First-principles data

formula & case & theory & result \\
\hline
monoclinic (P21/c) Hf0.5Zr0.5O2 with Gd on 6.25% of the cation sites and compensating vacancies on 1.56% of the O sites & clamped to the polar phase's (001) plane at +2% biaxial strain, in its own lowest orientation, one quasi-random Hf15Zr15Gd2O63 cell & r2SCAN+rVV10 & average Bader charge of Gd 2.20 e; average Bader charge of Hf 2.72 e; average Bader charge of Zr 2.68 e; average Bader charge of O -1.36 e \\
Gd-doped polar orthorhombic ZrO$_2$ (Pca2₁) with Gd on 6.25% of cation sites and charge-compensating vacancies on 1.56% of O sites & (001) film, -2% biaxial strain, one Zr$_{30}$Gd$_2$O$_{63}$ SQS & r2SCAN+rVV10 & average Bader charge of Gd 2.21 e; average Bader charge of Zr 2.68 e; average Bader charge of O -1.35 e \\